DFT results

We ran r2SCAN+rVV10 on single-crystal tantalum with (100) surface orientation and found that its d-band center position of Ta in the first atomic layer, with EF as zero is 0.92 eV.